Computed values

HSEsol gives ZnMg6O7 [I4/mmm] a calculated direct gap Eg,dir of 5.478 eV.
DD-RSH-CAM predicts that HgCdMg2Se4 [Pm] (biaxially strained by +1.5% in the (100) plane) has a calculated direct gap Eg,dir of 2.286 eV.
HSE12s+SOC predicts that Zr3Si4C7 [R3m] has a calculated direct gap Eg,dir of 1.497 eV and a hole effective mass (harmonic mean over directions) of 1.727 m_0.
DD-r2SCANH predicts that Sr4SeS2Te [Pmmm] (in the Ba4SeS2Te lattice) has a calculated direct gap Eg,dir of 4.013 eV.
LAK gives As2SSe2 [R-3m] (biaxially strained by -3% in the (0001) plane) a calculated direct gap Eg,dir of 0.803 eV.
RS-DDH gives LaCa4B3O10 [Cm] (under 5 GPa pressure) a calculated direct gap Eg,dir of 7.711 eV.
HISS predicts that BiNbLu2O8 [C2] has a calculated direct gap Eg,dir of 3.949 eV.
hybrid DFT (HSE06) gives SnPbS2 [Pm] (remark: doubtful: the cells may differ in a second way, such as a distortion that only some of them made, so their differences needn't come from the stated change) a calculated direct gap Eg,dir of 1.541 eV.
SCAN+rVV10 predicts that LaSb2O4Cl [P4/mmm] (in the LuSb2O4Cl lattice) has a calculated direct gap Eg,dir of 1.727 eV.
As measured, unstrained GaAs (cubic, F-43m) has a band gap of 1.4 eV (298 K). DFT (r2SCAN) gives zinc-blende GaAs (+3.6% strain along [111], no Poisson relaxation) a calculated direct gap Eg,dir of 0.543 eV.
hybrid DFT (HSE06) gives Sc4ZnMgO8 [R3m] (in the MgZnGa4O8 lattice) a calculated direct gap Eg,dir of 5.715 eV.
hybrid DFT (HSE06) gives GeS2 [I-42d] (biaxially strained by -1.2% in the (110) plane) a calculated direct gap Eg,dir of 3.903 eV, a strain energy of 1.013 meV per atom and an average in-plane stress (tensile positive) of -0.552 GPa.